DFT results

Nb3Al (Pm-3n), O at a vacancy of Nb near Nb on Al's site / r²SCAN (remark: the lattice has imaginary phonons in one or more functionals; may depend on the cell's size) / distance from the O defect atom to the nearest Nb site of the perfect lattice: 1.58 Å